AgPt3Au2 (C2) by optB88-vdW => density of states within about 0.2 eV of the Fermi level 0.683 states/eV per atom
Ag3Sb (Pm-3m), at a pressure of 10 GPa by PW91 => density of states within about 0.2 eV of the Fermi level 0.271 states/eV per atom
rutile IrO2 by optB88-vdW => density of states within about 0.2 eV of the Fermi level 0.498 states/eV per atom
Ge2Ga2Te5 (P-3m1) by DFT (LDA) => density of states within about 0.2 eV of the Fermi level 0.436 states/eV per atom
IrCuAl2 (Cmme) by DFT-PBE => density of states within about 0.2 eV of the Fermi level 0.080 states/eV per atom
Ba2TiFeO6 (P4/mmm), keeping the Sr2TiFeO6 lattice by DFT-PBE => density of states within about 0.2 eV of the Fermi level 0.182 states/eV per atom, spin polarisation near the Fermi level -54.11 %, largest spin moment on one atom 2.647 μB
IrNiSi2 (P4mm) by DFT-PBEsol => density of states within about 0.2 eV of the Fermi level 0.417 states/eV per atom, mean Fermi velocity 4.190 10⁵ m/s
Sn3Si (R3m) by DFT-PBE (remark: doubtful) => density of states within about 0.2 eV of the Fermi level 0.083 states/eV per atom